Computed values

HfBe$_{5}$ (space group P6/mmm), structure optimized with r2SCAN by LAK + Boltzmann transport with a constant mean free path (remark: not checked against measurements) -> [ρ(B) − ρ(0)]/ρ(0) (orbital, B ⊥ J, mean of three axes, Bλ = 100 T nm) 1.6 %, [ρ(B) − ρ(0)]/ρ(0) (orbital, B ⊥ J, mean of three axes, Bλ = 1000 T nm) 65 %, three-axis-averaged longitudinal orbital magnetoresistance at Bλ = 100 T·nm 0.48 %, three-axis-averaged longitudinal orbital magnetoresistance at Bλ = 1000 T·nm 7.3 %
Ta$_{5}$Ni$_{4}$P$_{4}$ (space group I4/m), structure optimized with r2SCAN by HSE06 + Boltzmann transport with a constant mean free path (remark: not checked against measurements) -> [ρ(B) − ρ(0)]/ρ(0) (orbital, B ⊥ J, mean of three axes, Bλ = 100 T nm) 2.2 %, [ρ(B) − ρ(0)]/ρ(0) (orbital, B ⊥ J, mean of three axes, Bλ = 1000 T nm) 53 %, three-axis-averaged longitudinal orbital magnetoresistance at Bλ = 100 T·nm 0.90 %, three-axis-averaged longitudinal orbital magnetoresistance at Bλ = 1000 T·nm 20 %
AuCu3-type LaPb$_{3}$, structure optimized with r2SCAN by HSE06 + Boltzmann transport with a constant mean free path (remark: not checked against measurements) -> [ρ(B) − ρ(0)]/ρ(0) (orbital, B ⊥ J, mean of three axes, Bλ = 100 T nm) 2.8 %, [ρ(B) − ρ(0)]/ρ(0) (orbital, B ⊥ J, mean of three axes, Bλ = 1000 T nm) 53 %, three-axis-averaged longitudinal orbital magnetoresistance at Bλ = 100 T·nm 2.0 %, three-axis-averaged longitudinal orbital magnetoresistance at Bλ = 1000 T·nm 35 %
Sc2Rh5GaB2 (space group P4/mbm), r2SCAN structure by LAK + Boltzmann transport with a constant mean free path (remark: not checked against measurements) -> [ρ(B) − ρ(0)]/ρ(0) (orbital, B ⊥ J, mean of three axes, Bλ = 100 T nm) 2.9 %, [ρ(B) − ρ(0)]/ρ(0) (orbital, B ⊥ J, mean of three axes, Bλ = 1000 T nm) 74 %, three-axis-averaged longitudinal orbital magnetoresistance at Bλ = 100 T·nm 1.6 %, three-axis-averaged longitudinal orbital magnetoresistance at Bλ = 1000 T·nm 37 %
CsRh$_{2}$As$_{2}$ (space group I4/mmm), structure optimized with r2SCAN by r2SCAN + Boltzmann transport with a constant mean free path (remark: not checked against measurements) -> [ρ(B) − ρ(0)]/ρ(0) (orbital, B ⊥ J, mean of three axes, Bλ = 100 T nm) 1.3 %, [ρ(B) − ρ(0)]/ρ(0) (orbital, B ⊥ J, mean of three axes, Bλ = 1000 T nm) 38 %, three-axis-averaged longitudinal orbital magnetoresistance at Bλ = 100 T·nm 0.24 %, three-axis-averaged longitudinal orbital magnetoresistance at Bλ = 1000 T·nm 11 %
PdCd (space group P4/mmm), r2SCAN structure by LAK + Boltzmann transport with a constant mean free path (remark: not checked against measurements) -> [ρ(B) − ρ(0)]/ρ(0) (orbital, B ⊥ J, mean of three axes, Bλ = 100 T nm) 0.86 %, [ρ(B) − ρ(0)]/ρ(0) (orbital, B ⊥ J, mean of three axes, Bλ = 1000 T nm) 22 %, three-axis-averaged longitudinal orbital magnetoresistance at Bλ = 100 T·nm 0.14 %, three-axis-averaged longitudinal orbital magnetoresistance at Bλ = 1000 T·nm 3.2 %
NaPd3Si2 (space group Imm2), r2SCAN structure, axes c < a < b by HSE06 + Boltzmann transport with a constant mean free path (remark: not checked against measurements) -> [ρ(B) − ρ(0)]/ρ(0) (orbital, B ⊥ J, mean of three axes, Bλ = 100 T nm) 1.7 %, [ρ(B) − ρ(0)]/ρ(0) (orbital, B ⊥ J, mean of three axes, Bλ = 1000 T nm) 56 %, three-axis-averaged longitudinal orbital magnetoresistance at Bλ = 100 T·nm 0.58 %, three-axis-averaged longitudinal orbital magnetoresistance at Bλ = 1000 T·nm 11 %
Ta3Sb (space group Pm-3n), r2SCAN structure by r2SCAN + Boltzmann transport with a constant mean free path (remark: not checked against measurements) -> [ρ(B) − ρ(0)]/ρ(0) (orbital, B ⊥ J, mean of three axes, Bλ = 100 T nm) 4.6 %, [ρ(B) − ρ(0)]/ρ(0) (orbital, B ⊥ J, mean of three axes, Bλ = 1000 T nm) 100 %, three-axis-averaged longitudinal orbital magnetoresistance at Bλ = 100 T·nm 1.4 %, three-axis-averaged longitudinal orbital magnetoresistance at Bλ = 1000 T·nm 15 %
ThCr2Si2-type SrCo$_{2}$Si$_{2}$, structure optimized with r2SCAN by LAK + Boltzmann transport with a constant mean free path (remark: not checked against measurements) -> [ρ(B) − ρ(0)]/ρ(0) (orbital, B ⊥ J, mean of three axes, Bλ = 100 T nm) 0.29 %, [ρ(B) − ρ(0)]/ρ(0) (orbital, B ⊥ J, mean of three axes, Bλ = 1000 T nm) 10 %, three-axis-averaged longitudinal orbital magnetoresistance at Bλ = 100 T·nm 0.054 %, three-axis-averaged longitudinal orbital magnetoresistance at Bλ = 1000 T·nm 1.4 %
beta1-Mg$_{3}$In, structure optimized with r2SCAN by r2SCAN + SOC + Boltzmann transport with a constant mean free path (remark: not checked against measurements) -> [ρ(B) − ρ(0)]/ρ(0) (orbital, B ⊥ J, mean of three axes, Bλ = 100 T nm) 6.7 %, [ρ(B) − ρ(0)]/ρ(0) (orbital, B ⊥ J, mean of three axes, Bλ = 1000 T nm) 110 %, three-axis-averaged longitudinal orbital magnetoresistance at Bλ = 100 T·nm 3.8 %, three-axis-averaged longitudinal orbital magnetoresistance at Bλ = 1000 T·nm 46 %
C14 HfAl2 (space group P63/mmc), r2SCAN structure by r2SCAN + SOC + Boltzmann transport with a constant mean free path (remark: not checked against measurements) -> [ρ(B) − ρ(0)]/ρ(0) (orbital, B ⊥ J, mean of three axes, Bλ = 100 T nm) 5.5 %, [ρ(B) − ρ(0)]/ρ(0) (orbital, B ⊥ J, mean of three axes, Bλ = 1000 T nm) 150 %, three-axis-averaged longitudinal orbital magnetoresistance at Bλ = 100 T·nm 1.9 %, three-axis-averaged longitudinal orbital magnetoresistance at Bλ = 1000 T·nm 24 %
Ir$_{3}$Ge$_{7}$ (space group Im$\bar{3}$m), structure optimized with r2SCAN by r2SCAN + Boltzmann transport with a constant mean free path (remark: not checked against measurements) -> [ρ(B) − ρ(0)]/ρ(0) (orbital, B ⊥ J, mean of three axes, Bλ = 100 T nm) 4.2 %, [ρ(B) − ρ(0)]/ρ(0) (orbital, B ⊥ J, mean of three axes, Bλ = 1000 T nm) 190 %, three-axis-averaged longitudinal orbital magnetoresistance at Bλ = 100 T·nm 0.82 %, three-axis-averaged longitudinal orbital magnetoresistance at Bλ = 1000 T·nm 4.1 %